Computed values

Pca21-phase HfO₂ with magnesium on 3.12% of its cation sites, 1.56% of its O sites vacant to compensate and a further 1.56% vacant without compensation, fully relaxed Hf₃₁MgO₆₂ supercell, one special quasi-random structure; r2SCAN+rVV10; effective coordination number of Mg: 5.6; mean bond length of Mg: 2.106 Å; effective coordination number of Hf: 6.6; mean bond length of Hf: 2.126 Å; effective coordination number of O: 3.4; mean bond length of O: 2.125 Å
Mo_Al substitution at the CSL Σ5 (310)[001] symmetric tilt boundary in θ CuAl₂, on the Al site under the strongest compression, 1 solute/0.91 nm²; r2SCAN (remark: not checked against measurements); segregation energy from a substitutional site in bulk CuAl2 (negative if bound): 0.41 eV
amorphous In-Ga-Zn oxide (In:Ga:Zn = 1:3:6), O atom (bonded to 2 Ga and 1 Zn; 2.96 Å from the defect) at interstitial H (charge -1; as H on metal; nearest metals Zn at 1.6 Å, Zn at 1.8 Å, Zn at 2.6 Å, Ga at 2.9 Å and Ga at 3.4 Å); r2SCAN (remark: such values missed their lab check; a learned potential made the glass; usually not the lowest form at this charge; includes a lasting rearrangement of the glass; the sign means little, as η is near 1); quadrupole coupling C_Q of ¹⁷O: 3.95 MHz; field-gradient asymmetry η: 0.96
cubic platinum (Pt) (Fm3̄m), vacancy-trapped phosphorus, equilibrium vacancies, 1 bar PH₃ + 1 bar H₂, compound formation excluded; PBEsol on rescaled r2SCAN geometries (remark: not checked against measurements; run without spin, though r2SCAN would give the crystal moments; beyond the dilute limit, so only a formal value); log10 of the solubility in P atoms per host atom (100 °C): 4.6; log10 of the solubility in P atoms per host atom (400 °C): 3.5; log10 of the solubility in P atoms per host atom (800 °C): 3.1
c-indium oxide, (Oᵢ–Mo_In) defect complex, q = +1, point group C1; PBEsol at r2SCAN's lattice; bond length O-Mo (at the defect): 1.806 Å
Hf₂Si₂O₅N₂ (amorphous), reaction Hf-O + H2 → Hf-H + H-O of one molecule with one Hf-O bond, at the bond giving the lowest saddle point located; r2SCAN+rVV10 (remark: barely checked against measurements; a learned potential made the glass; probably about 0.2 eV too low, to judge by coupled cluster on molecules; the search is unsure in glasses with a metal; the attacked bond doesn't fully break; a higher saddle may lie on the way); activation barrier (from the molecule's lowest state beside the bond): 0.91 eV
the aqueous cleavage of the Si-Si bond of Si(SiH3)2F-SiH3 (a cluster model of silicon) by acid hydrolysis with H3O⁺, 3 further explicit waters, etchant at 1 mol/L, associative path; ωB97M-V/SMD//B3LYP-D4 (remark: this method missed its lab check; a structure keeps a stray imaginary mode; probably too high, as the hydronium must stay beside the bond); electronic energy of the intermediate relative to the separated reactants (adduct): 26.3 kJ/mol
Hf segregant at the Ta-terminated Cu(111)/WC-type TaN(0001) coincidence interface, 1 solute per 0.66 nm², 4:3 surface unit cell match, twist angle 30°, TaN strain -0.6% and -0.6%; PBEsol (remark: the same calculation in r2SCAN missed its lab check; an idealized interface, with no sites tried inside the TaN; the conductor would break within itself first); Rice-Wang change in the work of separation per solute atom (negative if embrittling) (solute on the Cu fracture surface): -0.04 eV
hafnon (hafnium silicate), (V_Hf–P_Si) defect complex, charge -3, atom: P with 4 O at 1.50 to 1.58 Å, part of the defect; HSE06 ΔSCF on r2SCAN geometries (remark: such values missed their lab check, which had only other elements); core-level P 2p binding-energy shift (relative to P on Si's site at charge +1): -1.74 eV
Si(SiH₃)(OH)₂-H + ClO⁻ reaction (aqueous Si-H oxidation, cluster model of Si), extra explicit H2O: 3, etchant: 1 mol/L, reaction type: multistep oxidation; ωB97M-V/SMD//B3LYP-D4 (remark: this method missed its lab check; only the oxidant's O transfer was searched, and its Cl transfer may be much faster); gas-phase electronic part of the Gibbs energy barrier at 25 °C: -76.2 kJ/mol; continuum solvation part of the Gibbs energy barrier at 25 °C: 69.9 kJ/mol; zero-point part of the Gibbs energy barrier at 25 °C: 13.4 kJ/mol; thermal enthalpy part of the Gibbs energy barrier at 25 °C: -4.6 kJ/mol; entropic (-TΔS) part of the Gibbs energy barrier at 25 °C: 64.5 kJ/mol
aluminum antimonide (AlSb), Ta_Al defect, neutral defect with 2 unpaired electrons, concentration 1 × 10²⁰ cm⁻³; r2SCAN + T-matrix and Boltzmann transport (remark: this method missed its lab check; leaves out scattering by the defect's spin or reorientation); lattice thermal conductivity at 200 K: 30.9 W/(m K); lattice thermal conductivity at 400 K: 19.0 W/(m K); lattice thermal conductivity at 600 K: 13.7 W/(m K)
sinoite (disilicon dinitride oxide), (N_O–Al_Si) defect complex, q = 0, S = 1, approximate C1 symmetry; DD-PBE0 on HSE06 geometries (remark: such values missed their lab check; not corrected for spin contamination); zero-field splitting D (spin-spin part only): 45968 MHz; size of the zero-field splitting E (spin-spin part only): 169 MHz